Task: estimate the PBE0-D3(BJ)//ωB97X-D3(BJ) result for the gas-phase electron-impact dissociative ionization e + CCl₂BrI → CClBrI⁺ + Cl + 2e.
Answer: reaction threshold energy from thermochemistry at 0 K 10.52 eV

Task: estimate the ωB97M-V//ωB97X-D3(BJ) result for the reaction TiF₂(OH)₂(g) + e⁻ → TiF₂(OH)(g) + OH⁺(g) + 2e⁻ (remark: not checked against measurements).
Answer: reaction threshold energy from thermochemistry at 0 K 17.37 eV

Q: What does B2GP-PLYP-D3(BJ)//ωB97X-D3(BJ) give for e + Se(SH) → Se+ + SH- + e (ion-pair production, gas phase) (remark: not checked against measurements)?
A: The reaction threshold energy from thermochemistry at 0 K is 10.08 eV.

Task: estimate the PBE0-D3(BJ)//ωB97X-D3(BJ) result for the gas-phase dissociative electron attachment e⁻ + SnMe3F → SnMe2F + CH3⁻ (remark: not checked against measurements).
Answer: reaction threshold energy from thermochemistry at 0 K 2.95 eV

Task: estimate the B2GP-PLYP-D3(BJ)//ωB97X-D3(BJ) result for the gas-phase dissociative ionization e⁻ + AlMe2(OH2) → AlMe(OH2) + CH3⁺ + 2 e⁻ (remark: not checked against measurements).
Answer: reaction threshold energy from thermochemistry at 0 K 11.85 eV

Task: estimate the B2GP-PLYP-D3(BJ)//ωB97X-D3(BJ) result for the gas-phase ion-pair formation e⁻ + ZnEt(OiPr) → Zn(OiPr)⁻ + C2H5⁺ + e⁻ (remark: not checked against measurements).
Answer: reaction threshold energy from thermochemistry at 0 K 9.32 eV

Q: What does ωB97M-V//ωB97X-D3(BJ) give for the gas-phase electron-impact dissociative ionization e + SbF₂ → SbF⁺ + F + 2e (remark: not checked against measurements)?
A: The reaction threshold energy from thermochemistry at 0 K is 13.07 eV.

Task: estimate the B2GP-PLYP-D3(BJ)//ωB97X-D3(BJ) result for the GeH(OH)₂⁻ + OH channel of dissociative attachment to GeH(OH)₃ in the gas phase (remark: not checked against measurements).
Answer: reaction threshold energy from thermochemistry at 0 K 2.64 eV

Task: estimate the CCSD(T)//ωB97X-D3(BJ) result for the ionizing electron–Ir(C₂H₄)(CO) collision in the gas phase that yields the Ir(C₂H₄) cation, a neutral CO fragment and 2 free electrons (remark: not checked against measurements).
Answer: reaction threshold energy from thermochemistry at 0 K 9.90 eV

Task: estimate the ωB97M-V//ωB97X-D3(BJ) result for the gas-phase dissociative electron attachment e⁻ + InMe2(SH) → InMe2 + SH⁻ (remark: not checked against measurements).
Answer: reaction threshold energy from thermochemistry at 0 K 1.16 eV

Q: What does B2GP-PLYP-D3(BJ)//ωB97X-D3(BJ) give for the gas-phase dissociative ionization e⁻ + Ni(CNMe) → Ni⁺ + CNMe + 2 e⁻ (CNMe: methyl isocyanide) (remark: not checked against measurements)?
A: The reaction threshold energy from thermochemistry at 0 K is 10.26 eV.

Q: What does r2SCAN-D4//ωB97X-D3(BJ) give for the gas-phase DEA reaction SnHCl₂ + e⁻ → SnHCl⁻ + Cl (remark: not checked against measurements)?
A: The reaction threshold energy from thermochemistry at 0 K is 1.12 eV.

Task: estimate the r2SCAN-D4//ωB97X-D3(BJ) result for the polar dissociation of an isolated GaClI molecule to GaI⁺ and Cl⁻ by electron impact (remark: not checked against measurements).
Answer: reaction threshold energy from thermochemistry at 0 K 7.89 eV

Task: estimate the CCSD(T)//ωB97X-D3(BJ) result for the gas-phase electron-impact dissociative ionization e + ZrBr₂ → ZrBr⁺ + Br + 2e (remark: not checked against measurements).
Answer: reaction threshold energy from thermochemistry at 0 K 11.23 eV

Task: estimate the B2GP-PLYP-D3(BJ)//ωB97X-D3(BJ) result for the process CH₂FCHF(g) + e⁻ → CH₂FCH⁺(g, rearranged) + F(g) + 2e⁻ (parent molecule: 1,2-difluoroethyl radical) (remark: not checked against measurements).
Answer: reaction threshold energy from thermochemistry at 0 K 12.07 eV

Q: What does PBE0-D3(BJ)//ωB97X-D3(BJ) give for the gas-phase dissociative electron attachment e⁻ + AlCl2(dmp) → AlCl(dmp) + Cl⁻ (dmp: 3-dimethylaminopropyl) (remark: not checked against measurements)?
A: The reaction threshold energy from thermochemistry at 0 K is 1.78 eV.